DFT results

crystal & symmetry & case & theory & remark & result \\
\hline
MgCd5ZnTe7 & R3m & +2% uniaxial strain along [11-20] & r²SCAN & - & hole effective mass m$_h$* harmonically averaged over directions 0.281 m_0; E$_{strain}$ 1.604 meV per atom; uniaxial tensile stress (negative in compression) 0.797 GPa \\
CuGe$_4$Se$_5$ & Immm, #71 & - & PBEsol & - & DOS within ~0.2 eV of E$_F$ 0.359 states/eV per atom \\
SrCuBi & P4/nmm, #129 & - & LDA & - & single-crystal elastic constant C44 19.66 GPa; ν (Hill average) 0.286; longitudinal sound speed in the polycrystalline material 3.331 km s⁻¹; transverse acoustic velocity v$_T$ in polycrystalline form 1.823 km s⁻¹; θ$_D$^el 205.9 K \\
barium molybdate & I4$_1$/amd, #141 & - & r²SCAN & - & polycrystalline shear modulus in the Voigt-Reuss-Hill approximation 12.80 GPa; aggregate Young's modulus Y (VRH) 35.73 GPa; single-crystal elastic constant C11 102.1 GPa; single-crystal elastic constant C12 19.46 GPa; single-crystal elastic constant C13 35.23 GPa \\
CaB4O7 & Cmcm & +3.6% biaxial strain in the (001) plane, other dimensions held & r²SCAN & - & effective mass of electrons 0.67 m_0 \\
V$_2$Cu$_3$Pd$_3$ & Fmmm, #69 & - & MACE-MPA-0 (machine-learned potential) & - & polycrystalline shear modulus in the Voigt-Reuss-Hill approximation 66.21 GPa; aggregate Young's modulus Y (VRH) 173.5 GPa; ν (Hill average) 0.310; longitudinal sound speed in the polycrystalline material 5.135 km s⁻¹; transverse acoustic velocity v$_T$ in polycrystalline form 2.693 km s⁻¹; θ$_D$^el 372.9 K \\
URhIn & P-62m, #189 & - & HSE06 & doubtful: it includes the strain energy of another functional's geometry & enthalpy of formation -0.77 eV per atom \\
Ta$_6$InBi & Pm-3, #200 & - & r²SCAN & - & atomic volume 19.0 Å³/atom \\
tetragonal calcium titanate perovskite & - & -2.25% uniaxial strain along [001] & HSE06 & doubtful & effective mass of electrons 0.74 m_0 \\
rhodium & Fm-3m, #225 & +1% uniaxial strain along [110] & GFN1-xTB (tight binding) & - & E$_{strain}$ 1.191 meV per atom; uniaxial tensile stress (negative in compression) 2.008 GPa \\
C$_{10}$H$_6$B$_2$F$_4$N$_4$ & C2/m, #12 & at 6 GPa & HSE06+D3(BJ) & - & calculated direct band gap 4.870 eV \\
Ca$_2$PbCl$_6$ & P-31c, #163 & - & rev-vdW-DF2 & - & effective mass of electrons 3.01 m_0 \\
FeSnPb & Ima2, #46 & spins alternating (100) planes & rMS-RPBEl & - & calculated energy band gap 0.00 eV \\
HfVW$_2$O$_{10}$ & Cm, #8 & - & TM & - & DOS within ~0.4 eV of E$_F$ 0.128 states/eV per atom; near-E$_F$ spin polarization 75.24 %; largest on-site spin moment 0.651 μB \\
Rh3NiGa2 & P-3m1 & -3% uniaxial strain along [1-100], other dimensions held & PBEsol & - & net spin moment 0.11 μB/atom \\
W4Se5S3 & Cm & - & GLLB-SC & - & calculated direct band gap 1.835 eV \\
carbon dioxide-III & - & +1.5% biaxial strain in the (010) plane & DD-RSH-CAM & - & calculated direct band gap 12.92 eV \\
B2 TiCo & Pm-3m, #221 & - & WC & - & DOS within ~0.2 eV of E$_F$ 1.062 states/eV per atom; average Fermi velocity 3.178 10⁵ m/s; near-E$_F$ spin polarization 24.55 %; largest on-site spin moment 0.880 μB \\
CdTiBr6 & R-3 & - & PBEsol & - & atomic volume 27.0 Å³/atom \\
TaSiC$_2$ & P-4m2, #115 & - & PET-MAD-S 1.6 (machine-learned potential) & - & wavenumber of the lowest-lying optical phonon at the Brillouin zone centre (negative if imaginary) 242.7 cm⁻¹ \\
Hf2Zr6ON & Fm-3m & -1% uniaxial strain along [110] & r²SCAN & - & DOS within ~0.2 eV of E$_F$ 0.767 states/eV per atom; E$_{strain}$ 1.195 meV per atom; uniaxial tensile stress (negative in compression) -2.038 GPa \\
CsLi$_2$I$_3$ & P-4m2, #115 & - & SevenNet-0 (machine-learned potential) & - & enthalpy of formation -1.46 eV per atom \\
L10 VIr & P4/mmm, #123 & - & GAM & - & DOS within ~0.2 eV of E$_F$ 1.099 states/eV per atom; average Fermi velocity 4.236 10⁵ m/s; polycrystalline shear modulus in the Voigt-Reuss-Hill approximation 142.5 GPa; aggregate Young's modulus Y (VRH) 361.0 GPa; single-crystal elastic constant C11 515.8 GPa; single-crystal elastic constant C12 61.01 GPa \\
Zn2CdO3 & Cmc21 & - & MS-B86bl & - & calculated energy band gap 0.43 eV \\
C$_{14}$N$_2$H$_6$SeS & P1, #1 & at 6 GPa & rVV10 & doubtful: the cell isn't fully relaxed & atomic volume 9.2 Å³/atom \\
TiCu2Al5 & I4/mmm & - & r²SCAN & - & DOS within ~0.2 eV of E$_F$ 0.334 states/eV per atom; polycrystalline shear modulus in the Voigt-Reuss-Hill approximation 73.72 GPa; aggregate Young's modulus Y (VRH) 184.7 GPa; single-crystal elastic constant C11 224.2 GPa; single-crystal elastic constant C12 49.42 GPa; single-crystal elastic constant C13 100.9 GPa \\
W$_4$Ir$_2$PtAg & Pmm2, #25 & +1% biaxial strain in the (001) plane & rSCAN & - & DOS within ~0.2 eV of E$_F$ 0.502 states/eV per atom \\
CaMgSb & I4/mmm, #139 & -3% uniaxial strain along [001], other dimensions held & PBEsol & - & DOS within ~0.2 eV of E$_F$ 0.259 states/eV per atom; E$_{strain}$ 7.899 meV per atom; uniaxial tensile stress (negative in compression) -3.301 GPa \\
Co2Sn3 & P63/mmc & - & r²SCAN & - & atomic volume 18.3 Å³/atom \\
CaYCu$_2$Ga$_4$ & Amm2, #38 & - & PET-MAD-S 1.6 (machine-learned potential) & - & polycrystalline shear modulus in the Voigt-Reuss-Hill approximation 44.46 GPa; aggregate Young's modulus Y (VRH) 111.5 GPa; ν (Hill average) 0.254; longitudinal sound speed in the polycrystalline material 4.647 km s⁻¹; transverse acoustic velocity v$_T$ in polycrystalline form 2.669 km s⁻¹; θ$_D$^el 338.1 K \\
AsSe$_2$ & C2/m, #12 & - & HSE06+D3 & - & calculated direct band gap 1.751 eV \\
ZrPt$_2$S$_2$Se$_4$ & Cm, #8 & - & r²SCAN+D3(BJ) & - & enthalpy of formation -0.84 eV per atom \\